When 3R-copper(I) aluminate (-2% [0001] uniaxial strain) is calculated with DFT (r2SCAN), the energy relative to the unstrained cell is 7.445 meV/atom and the uniaxial stress, positive in tension is -11.77 GPa.
We ran PET-OMAD-S (machine-learned potential) on orthorhombic SnPbGe2 (Pmc2_1) (-1.6% isotropic strain within the (001) plane) and found that its energy relative to the unstrained cell is 4.245 meV/atom and its mean in-plane stress, positive in tension is -1.468 GPa.
We ran DFT (r2SCAN) on tetragonal Al4P3As (P-4m2) (+1.6% [100] uniaxial strain) and found that its energy relative to the unstrained cell is 2.174 meV/atom and its uniaxial stress, positive in tension is 2.061 GPa.
We ran PET-MAD-S 1.6 (machine-learned potential) on rhombohedral BaCu2Al (R-3m) (+0.75% [0001] uniaxial strain) and found that its energy relative to the unstrained cell is 0.217 meV/atom and its uniaxial stress, positive in tension is 0.477 GPa.